{"formula": "LaO2", "sg": "C2/m", "case": "(010) surface, 10.2 Å film", "xc": "r2SCAN+rVV10+SOC", "E_surf [J/m^2]": 1.2}
{"formula": "palladium thallium chloride (PdTl2Cl6)", "sg": "Fm-3m", "case": "(111) surface, 11.2 Å thin film", "xc": "HSE03", "remark": "doubtful: it includes the strain energy of another functional's geometry", "E_surf [J/m^2]": 0.0}